DFT results

| formula | symmetry | system | method | remark | result |
|---|---|---|---|---|---|
| SnGeTe4 | - | sheet | DFT-HSE06 | - | calculated band gap 0.00 eV |
| bismuth monotelluride | Fm-3m, No. 225 | - | GFN1-xTB (tight binding) | - | energy per atom referenced to the P-3m1 structure 172.6 meV atom⁻¹ |
| Sn2LaKO6 | P4/mmm, No. 123 | (110) plane strained biaxially by +0.5% | DFT (LDA) | - | V/N 13.1 A^3/atom |
| TaAlPb2O6 | P4/mmm, No. 123 | (001) plane strained biaxially by +1% | DFT-PBE | - | V/N 12.7 A^3/atom |
| Ti3SrBa2O9 | Cmmm, No. 65 | uniaxial [001] strain of -1.5% | DFT-PBE | doubtful | hole effective mass m_h* harmonically averaged over directions 1.201 m0 |
| rock salt lutetium bismuthide | Fm-3m, No. 225 | - | WC | without LO-TO splitting | highest phonon wavenumber at q = 0 (without LO–TO splitting) 121 cm⁻¹ |
| LiNaO2 | P3m1, No. 156 | - | SevenNet-l3i5 (machine-learned potential) | without LO-TO splitting | highest phonon wavenumber at q = 0 (without LO–TO splitting) 866 cm⁻¹ |
| Nb2S3Se | P3m1, No. 156 | P = 1.5 GPa | r²SCAN+D3(BJ) | - | a 3.346 angstrom; cell length c 12.10 angstrom; crystallographic density D_x 5.112 g/cc; average distance from each atom to its closest neighbor 2.483 angstrom; mean distance between the niobium site and the 6 closest atoms 2.495 angstrom |